Co(CO)4 adsorbed on Co/Si-terminated CoSi(100) precovered with 13.7 Si per nm², 1.17 nm² cell by rev-vdW-DF2 (remark: the surface itself rearranges) => nearest surface Si distance from adsorbate Co 2.29 Å, nearest surface Si distance from adsorbate C 1.91 Å, nearest surface Si distance from adsorbate O 1.74 Å, longest Co–C bond in the adsorbed species 2.16 Å, longest C–O bond in the adsorbed species 1.40 Å
Co(tmeda)Cl2 adsorbed on Si-terminated CoSi2(111) precovered with 2.7 N(CH3)2 per nm², 1.49 nm² cell, tmeda: tetramethylethylenediamine by rev-vdW-DF2 (remark: a bond is so stretched that an adsorbate may be little more than its pieces; includes a transfer of charge that depends on the cell, and is probably overstated) => nearest surface Si distance from adsorbate Co 2.42 Å, shortest Co-Co bond length at the adsorbate/surface interface 2.58 Å, nearest surface Si distance from adsorbate Cl 2.25 Å, C–N bond distance in the adsorbate 1.48 Å, C–C bond length in the adsorbate 1.52 Å, Co–Cl bond distance in the adsorbate 2.51 Å